Computed values

Formula, Symmetry, Functional, Computed band gap Eg [eV]
Al₄As₃Sb, "Cm, #8", HSE06@PBE, 1.6
niobium molybdenum selenide NbMo₃Se₈, "Pmm2, #25", r2SCAN+D3(BJ), 0.0